Simulation summary

Task: estimate the HSE06 + spin-orbit coupling result for AlSnSe₂ (I4/mcm, tetragonal).
Answer: undoped Seebeck coefficient (a, 300 K) -35 μV/K, undoped Seebeck coefficient (a, 600 K) -64 μV/K, undoped Seebeck coefficient (a, 900 K) -85 μV/K, undoped Seebeck coefficient (c, 300 K) 7 μV/K, undoped Seebeck coefficient (c, 600 K) 15 μV/K and undoped Seebeck coefficient (c, 900 K) 19 μV/K